Simulation summary

Within r²SCAN, Ti₂Zn₅Al in Pbam, No. 55 is found to have a shortest Ti–Al distance of 2.72 Å and a closest Zn–Zn contact distance of 2.72 Å.